First-principles data

r2SCAN+rVV10 predicts that the fluorinated monoclinic HfO2(001) surface bearing 7.6 bridging F/nm², after 2.8 O/nm² were each substituted by 2 F (1.05 nm² cell) (remark: a rebuilt layer, which a real surface needn't reach; from a provisional projection; the starting surface has a lower form) has a mean ICOHP per F-Hf bond, added F with 1 Hf neighbors of -7.39 eV and an avg. F-Hf bond order from ICOBI, added F on 1 Hf of 0.88.